We ran HSE on Ti6In2Se (space group Fm-3m, No. 225) and found that its volume is 19 Å³/atom. When a neutral lanthanum-site vacancy in La3Rh2AgIn3 (space group P31m, No. 157) (27-atom supercell, referenced to the pure elements) is calculated with HSE (remark: doubtful: it includes the strain energy of another functional's geometry), the formation energy is 3.0 eV.